First-principles data

According to transition-state theory on optB88-vdW//r2SCAN+rVV10, the reaction O-[C3H9Si]* + Ru(EtCp)2 → O-Ru(EtCp)* + [C3H9Si]EtCp (Ru(EtCp)2 = bis(ethylcyclopentadienyl)ruthenium) at a full inhibitor layer of (dimethylamino)trimethylsilane (bound by SiMe3(NMe2) + H* → SiC3H9* + C2H7N; 2.8 per nm²), less one molecule per cell, on amorphous SiO2 with 4.1 OH per nm² (1.45 nm² cell, gas at 10 Pa) (remark: not checked against measurements; a higher saddle may lie on the way; from a constrained structure, not a true saddle; one patch of a glass that a learned potential made; the slab has a lower form; with estimated vibrations) has a log10 of the rate constant of the reaction from the adsorbed state in s⁻¹ (250 °C) of -26.6.